MoNb<sub>4</sub>C<sub>2</sub>N<sub>3</sub> (P-6m2) by HSE06 -> volume 11 Å³ per atom
Ru<sub>2</sub>PtGa<sub>4</sub> intermetallic (I4/mmm) by HSE06 -> formation energy -0.5 eV per atom